r2SCAN+rVV10 gives one He atom in Zr2Al2O7 in the amorphous state (lowest-energy interstitial site of one cell, centre 2.55 Å from the nearest pristine host atom, shortest contact with the host He···O 2.57 Å, static configuration) (remark: a learned potential made the glass) a harmonic wavenumber of the guest with the glass held still (highest mode) of 300 cm-1, a harmonic wavenumber of the guest with the glass held still (2nd highest mode) of 270 cm-1 and a harmonic wavenumber of the guest with the glass held still (3rd highest mode) of 200 cm-1.
r2SCAN gives a Zn atom (bonded to 4 O; 2.79 Å from the defect) at interstitial H (charge -1; as H on metal; nearest metals Zn at 1.6 Å, Zn at 2.7 Å, Zn at 2.8 Å, Zn at 3.0 Å and Zn at 3.2 Å) in non-crystalline Ga-Zn oxide of metal composition Ga:Zn = 1:5 (remark: such values missed their lab check; a learned potential made the glass; usually not the lowest form at this charge; includes a lasting rearrangement of the glass) a quadrupole coupling C_Q of ⁶⁷Zn of 18.3 MHz and a field-gradient asymmetry η of 0.59.
transition-state theory on HSE06-D3(BJ)//r2SCAN+rVV10 gives acetic acid adsorbed on amorphous WO3 slab with a surface OH density of 4.1 per nm², modeling the native oxide on tungsten (1.46 nm² supercell, gas pressure 10 Pa) (remark: not checked against measurements; one patch of a glass that a learned potential made) a log10 of the equilibrium fractional coverage by the intact molecule, ignoring reactions (250 °C) of -4.7.
r2SCAN predicts that CuS2 in Pnnm (remark: not checked against measurements) has a Fermi surface area summed over both spins of 25.0 Å⁻², a mean Fermi velocity of 6.18 ×10⁵ m/s and a density of states at the Fermi level of 0.421 states/(eV atom).
ωB97M-V//r2SCAN+rVV10 with a CCSD(T) cluster correction predicts that the reaction BH2* + H* → BH* + H2(g) (elimination from an adsorbed fragment; the group's H leaves with the other site's H) at the two atoms of one dimer (Ge-BH2 and Ge-H) on otherwise H-passivated Si(001)-2×1 surface (A = 2.36 nm² per surface cell) (remark: not checked against measurements; other bonds change too; the surface rearranged as it relaxed) has an activation barrier (from the start of the path) of 1.51 eV and a reverse barrier (from the adsorbed products) of 0.21 eV.
HISS gives F occupying the oxygen site in amorphous 1:2:1 In-Ga-Zn oxide (O site originally coordinated by Zn (1.99 Å), two In (2.16 and 2.23 Å) and Ga (2.18 Å)) (remark: a learned potential made the glass; not checked against measurements; one site in one model; includes a lasting rearrangement of the glass) a transition level below conduction band (+1/-1) of -0.21 eV.
PBEsol predicts that interstitial H at the metastable form of the coincidence interface of tetragonal MoSi2(110) with O-terminated α-quartz SiO2(0001) (one solute atom per 1.59 nm², matched at 9:7 surface cells, rotated by 19°, SiO2 strained by 4.4% and 4%) (remark: not checked against measurements; an idealized interface, with no sites tried inside the SiO2; the partner has distorted; the clean interface may be only metastable) has a segregation energy from an interstitial site in bulk MoSi2 (negative if bound) (most stable site) of -1.70 eV.
r2SCAN ΔSCF on r2SCAN+rVV10 geometries predicts that a C atom (in CH3Ga; bonded to 3 H and Ga) of reacted GaMe3 (split into CH3Ga (on Ni and Si) and 2 × CH3 (on Si)) on NiSi(010) (clean surface, Pnma indexing, b = shortest axis) (adsorbed at a surface density of 0.89 × 10¹⁴ per cm²) (remark: its lab check passed, but had no case like this; the thin slab distorts; the surface is metastable, as it has a lower form; other products may be lower) has a core-level C 1s binding energy (from the Fermi level, calibrated to one measured line) of 283.49 eV.
scalar-relativistic r2SCAN predicts that an isolated pair of neutral Sr and Au atoms (lowest electronic state found, positive if the Au end is positive) has a dipole moment (1.4 Å apart) of -6.69 D, a dipole moment (1.5 Å apart) of -6.90 D, a dipole moment (1.6 Å apart) of -0.21 D, a dipole moment (1.8 Å apart) of -0.53 D, a dipole moment (2 Å apart) of -0.86 D and a dipole moment (2.2 Å apart) of -1.34 D.
DLPNO-CCSD(T)/CBS//B3LYP-D4 plus ωB97M-V/SMD solvation gives the aqueous cleavage of the Si-Si bond of Si(SiH3)(PH2)(OH)-SiH3 (a cluster model of silicon with phosphorus) by F⁻ (3 further explicit waters, etchant at 1 mol/L, associative path) (remark: this method missed its lab check) a Gibbs energy of the reactant complex relative to the separated reactants (25 °C) of 25.1 kJ/mol, a Gibbs energy of the first transition state relative to the separated reactants (Si-F forms, 25 °C) of 47.6 kJ/mol, a Gibbs energy of the first intermediate relative to the separated reactants (adduct, 25 °C) of 32.4 kJ/mol, a Gibbs energy of the second transition state relative to the separated reactants (Si-Si breaks, 25 °C) of 71.8 kJ/mol, a Gibbs energy of the second intermediate relative to the separated reactants (with the bond broken and a new group on the center, 25 °C) of 54.6 kJ/mol and a Gibbs energy of the third transition state relative to the separated reactants (H transfer, 25 °C) of 57.7 kJ/mol.
scalar-relativistic MP2 predicts that a pair of neutral Mn and Rb atoms in vacuum (zero of energy at infinitely separated atoms, lowest electronic state obtained) (remark: not checked against measurements) has an interaction energy (1.4 Å apart) of 21.40 eV, an interaction energy (1.8 Å apart) of 6.104 eV, an interaction energy (2.6 Å apart) of 1.359 eV, an interaction energy (2.8 Å apart) of 0.791 eV, an interaction energy (3 Å apart) of 0.414 eV and an interaction energy (3.25 Å apart) of 0.139 eV.
ωB97M(2) with measured sublimation enthalpies and rev-vdW-DF2's formation energy of the solid predicts that the reaction 8 AlH3(N(CH3)3)(g) + RuCl2(CO)3(g) → RuAl6(s) + 2 AlCl(g) + 8 N(CH3)3(g) + 3 CO(g) + 12 H2(g) (remark: the same calculation in ωB97M-V missed its lab check) has a reaction enthalpy at 298 K of 1.20 eV.
rev-vdW-DF2 gives the band of the rock of CH3 bonded to O (4 modes per cell) at the reacting site after the step Si-H* + Si(nPr)(OMe)3 → Si-Si(nPr)(OMe)2* + MeOH on H-terminated Si(100)-(2×1) (one H per dimer atom) (in-plane cell area of 1.2 nm²) (remark: not checked against measurements; the product may have lower forms) an infrared intensity (per cell, field normal to the surface) of 1.0 km/mol.
HSE06 on r2SCAN+rVV10 geometries gives wurtzite Al0.75Sc0.25N with La on 8.33% of the cation sites ((0001) film at -2% biaxial strain, one quasi-random Al32Sc12La4N48 cell, lowest unconstrained path found for polarization reversal in 48 formula units) a calculated band gap (at the transition state) of 3.74 eV.
scalar-relativistic r2SCAN predicts that a pair of neutral Sb and Cs atoms in vacuum (lowest-lying electronic state obtained) has an energy of the next electron configuration found above the lowest (0.35 Å apart) of 0.66 eV, an energy of the next electron configuration found above the lowest (0.4 Å apart) of 0.74 eV, an energy of the next electron configuration found above the lowest (0.7 Å apart) of 0.79 eV, an energy of the next electron configuration found above the lowest (0.8 Å apart) of 0.51 eV, an energy of the next electron configuration found above the lowest (0.9 Å apart) of 0.14 eV and an energy of the next electron configuration found above the lowest (2.4 Å apart) of 0.63 eV.
PBEsol gives polar Pca2₁ ZrO2 containing Al on 6.25% of cation sites together with compensating O-site vacancies on 1.56% of O sites ((001) thin film under +2% biaxial strain, one quasirandom Zr30Al2O63 supercell) (remark: not checked against measurements; the polar phase is strongly distorted) a lattice constant a of 5.345 Å, a lattice constant b of 5.134 Å and a lattice constant c of 5.000 Å.
ωB97X-D3(BJ) gives the gas-phase conversion of SiH2Cl2 to SiH2ClOCH(CH3)2 via protonolysis by CH3CH(CH3)OH with release of HCl a Si-Cl distance (reacting bond in the first reactant) of 2.04 Å, a Si-Cl Mayer bond order (reacting bond in the first reactant) of 1.18, a Hirshfeld charge on the Si in the first reactant of 0.35 e, a H-O distance (reacting bond in the second reactant) of 0.96 Å and a H-O Mayer bond order (reacting bond in the second reactant) of 0.98.
RPBE//rev-vdW-DF2 gives dissociation of adsorbed CH3CH(CH3)NCHCH into CH3C(CH3)NCHCH* and H* on Si-terminated NiSi2(111) an activation barrier from the adsorbed reactant of 1.55 eV.
transition-state theory on PBE0-D3(BJ) with Lindemann falloff gives the gas-phase reaction SiCl3CH3 → SiCl2CH2 + HCl (remark: the same calculation in ωB97M-V missed its lab check on main-group rates; the saddle lies below the separated products) a log10 of the rate constant in s⁻¹ (300 °C, in 100 Pa of N2) of -16.6.
PBE0-D3(BJ)//ωB97X-D3(BJ) gives the gas-phase dissociation Ir(allyl)(CO)2 → Ir(CO)2 + allyl (remark: not checked against measurements) a bond dissociation energy at 0 K of 3.46 eV.
optB88-vdW//rev-vdW-DF2 gives Rh(CH2CHCH2)* + H* -> Rh* + CH3CHCH2* on rhodium(211) (remark: the same calculation in rev-vdW-DF2 missed its lab check) an activation barrier from the separately adsorbed reactants of 0.64 eV.
PBEsol (partly with r2SCAN force constants) + T-matrix gives B at the As position (B_As) in indium(III) arsenide (defect charge of -2) (remark: not checked against measurements; the defect's scattering is probably a little low; a weak resonance can come from the cell's size; the host's gap nearly or wholly closes in this functional) a resonant phonon-scattering frequency of 2.2 THz.
PBEsol predicts that wz-GaN with a cation-site La concentration of 16.7% ((0001) thin film under +3% biaxial strain, one quasirandom Ga40La8N48 supercell) (remark: not checked against measurements) has an electromechanical coupling kt² of 5.0 %.
r2SCAN+rVV10 gives the reaction Ti(NMe2)4 → Ti(NMe2)3* + NMe2* (dissociative adsorption) on unpassivated Ru(0001) surface (A = 1.01 nm² per surface cell) a zero-point correction to the activation barrier (from the adsorbed state) of -0.03 eV, a zero-point correction to the transition-state energy (relative to the separated reactants) of -0.04 eV, a zero-point correction to the adsorption energy before reaction of -0.01 eV and a zero-point correction to the reaction energy (from the separated reactants to the product) of -0.01 eV.
r2SCAN+rVV10//rev-vdW-DF2 gives dissociation of adsorbed Al(CH3)ClF into Al(CH3)F* and Cl* on Al-terminated RuAl(100) (remark: the same calculation in rev-vdW-DF2 missed its lab check) an activation barrier from the adsorbed reactant of 0.75 eV and an energy of the transition state relative to the gas-phase reactant of -1.79 eV.
r2SCAN gives a Ga atom (bonded to 5 O at 1.85 to 2.04 Å) (the lower in coupling of 2 such) in amorphous oxide with a metal composition of In:Ga:Zn = 2:2:1 (pristine, quenched model 6) (remark: such values missed their lab check; a learned potential made the glass) a quadrupole coupling C_Q of ⁷¹Ga of -20.3 MHz and a field-gradient asymmetry η of 0.34.
r2SCAN-D4//PBE0-D3(BJ) gives the gas-phase reaction TaF4(NMe2) → TaF4 + NMe2 (remark: not checked against measurements) a bond dissociation enthalpy at 298 K of 340.5 kJ/mol.
r2SCAN gives GaN (space group P63mc) doped with 1.2×10²¹ cm⁻³ Zn (2.78% of the Ga sublattice) (periodic charge-neutral doping, pristine r2SCAN lattice constants, SOC not included) (remark: the same calculation in HSE06 missed its lab check) a calculated change in the band gap (undoped host with as many holes in jellium) of 0.029 eV, a rise of the absorption edge (undoped host with as many holes in jellium) of 0.312 eV, an optical effective mass (undoped host with as many holes in jellium) of 1.46 m_e and a unscreened plasma energy (undoped host with as many holes in jellium) of 1.07 eV.
LAK on r2SCAN geometries gives an O atom (bonded to 3 In and 1 Ga at 1.95 to 2.26 Å) in non-crystalline InGaZnO4 formed by cooling at 3 kelvin per picosecond (pristine, quenched model 7) (remark: such values missed their lab check; a learned potential made the glass) a quadrupole coupling C_Q of ¹⁷O of 2.25 MHz.
CCSD(T)//PBE0-D3(BJ) gives the gas-phase reaction AlMe2(NMe2) → AlHMe2 + MeN=CH2 (remark: not checked against measurements; the saddle lies below the separated products) an activation enthalpy at 298 K (one step) of 165.2 kJ/mol.
r2SCAN predicts that an extra O atom in amorphous TiSi (mean over cells, at the highest saddle of the easiest endless path) (remark: a learned potential made the glass) has a distance from O to the nearest host atom of 1.70 Å and a coordination number of O of 4.
ωB97M-V//r2SCAN+rVV10 gives BF3 on Si-CH3-terminated α-cristobalite SiO2(101) (4.9 Si-CH3 per nm²) (non-dissociative adsorption, θ = 0.61 nm⁻²) (remark: not checked against measurements) an adsorption energy (negative if bound) of -0.26 eV.